Computed values

compound & functional & remark & result \\
\hline
melt-quenched amorphous Sb18Te31Se51 & r2SCAN+rVV10 & a learned potential made the glass & density ρ 5.246 g/cm3; Young's modulus (Y) 18.122 GPa; average bond length d_avg 2.650 Å; formation energy per atom -0.022 eV per atom \\
melt-quenched amorphous (Ta2O5)0.39(TiO2)0.412(Nb2O5)0.081(SiO2)0.118 & r2SCAN+rVV10 & a learned potential made the glass & κ_min (Cahill-Pohl, 300 K) 0.85 W/(m K); high-temperature limit of the Cahill-Pohl minimum thermal conductivity 0.93 W/(m K); longitudinal acoustic (LA) sound velocity vLA 4.45 km/s; transverse sound velocity vt 2.46 km/s \\
amorphous Al52Si48 oxide & r2SCAN+rVV10 & a learned potential made the glass & density ρ 2.64 g/cm3 \\
melt-quenched amorphous Ge6Sb37Te57 & r2SCAN with HSE06's shift & a learned potential made the glass & refractive index at 1550 nm 4.982 \\
melt-quenched amorphous (SiO2)0.689(P2O5)0.111(ZnO)0.2 & r2SCAN+rVV10 & a learned potential made the glass & average Z*(O) -1.61 e; average Z*(P) 3.45 e; average Z*(Si) 3.29 e; average Z*(Zn) 2.01 e \\
amorphous Al89Nb11 oxide & r2SCAN+rVV10 & a learned potential made the glass & constant-volume specific heat (harmonic approximation, 500 K) 0.908 J g⁻¹ K⁻¹; constant-volume specific heat (harmonic approximation, 600 K) 0.956 J g⁻¹ K⁻¹ \\
melt-quenched amorphous Ge11As30Te43S16 & r2SCAN+rVV10 & a learned potential made the glass & constant-volume specific heat (harmonic approximation, 100 K) 0.196 J g⁻¹ K⁻¹; constant-volume specific heat (harmonic approximation, 150 K) 0.230 J g⁻¹ K⁻¹; constant-volume specific heat (harmonic approximation, 200 K) 0.247 J g⁻¹ K⁻¹; constant-volume specific heat (harmonic approximation, 250 K) 0.256 J g⁻¹ K⁻¹; constant-volume specific heat (harmonic approximation, 300 K) 0.262 J g⁻¹ K⁻¹; constant-volume specific heat (harmonic approximation, 400 K) 0.267 J g⁻¹ K⁻¹ \\
melt-quenched amorphous Si0.6Al0.4O1.075N0.483 & r2SCAN+rVV10 & a learned potential made the glass; this method failed its lab check; its conductivities tend to be low & thermal conductivity at 600 K from Allen-Feldman theory 1.50 W/(m K) \\
amorphous Si55Al30Zn15 oxide & r2SCAN with HSE06's shift & a learned potential made the glass & computed band gap energy by the Tauc method 4.965 eV; refractive index at 633 nm 1.562 \\
amorphous Si50La41Mg9 oxide & a learned potential & - & density ρ 4.268 g/cm3; atomic number density ρ0 69.242 atoms/nm³; average cation coordination number 5.432 \\
amorphous Sb51Te49 & r2SCAN+rVV10 & a learned potential made the glass & density ρ 5.916 g/cm3; Young's modulus (Y) 24.228 GPa; mean coordination 2.753; average bond length d_avg 2.905 Å; formation energy per atom 0.026 eV per atom \\
melt-quenched amorphous (HfO2)0.758(Al2O3)0.099(TiO2)0.143 & r2SCAN+rVV10 & a learned potential made the glass & average Z*(Al) 3.11 e; average Z*(Hf) 4.96 e; average Z*(O) -2.40 e; average Z*(Ti) 4.75 e \\
melt-quenched amorphous (ZnO)0.8(WO3)0.2 & r2SCAN+rVV10 & a learned potential made the glass & average Z*(O) -1.96 e; average Z*(W) 5.04 e; average Z*(Zn) 2.18 e \\
melt-quenched amorphous B37C8N25H30 (at.%, 2.038 g/cc) & r2SCAN+rVV10 & a learned potential made the glass & constant-volume specific heat (harmonic approximation, 500 K) 1.67 J g⁻¹ K⁻¹; constant-volume specific heat (harmonic approximation, 600 K) 1.87 J g⁻¹ K⁻¹ \\
melt-quenched amorphous (SiO2)0.71(P2O5)0.194(K2O)0.097 & r2SCAN+rVV10 & a learned potential made the glass; the cells have voids & density ρ 2.28 g/cm3 \\
melt-quenched amorphous (HfO2)0.947(Al2O3)0.053 & r2SCAN+rVV10 & a learned potential made the glass & constant-volume specific heat (harmonic approximation, 100 K) 0.118 J g⁻¹ K⁻¹; constant-volume specific heat (harmonic approximation, 150 K) 0.176 J g⁻¹ K⁻¹; constant-volume specific heat (harmonic approximation, 200 K) 0.222 J g⁻¹ K⁻¹; constant-volume specific heat (harmonic approximation, 250 K) 0.257 J g⁻¹ K⁻¹; constant-volume specific heat (harmonic approximation, 300 K) 0.283 J g⁻¹ K⁻¹; constant-volume specific heat (harmonic approximation, 400 K) 0.316 J g⁻¹ K⁻¹ \\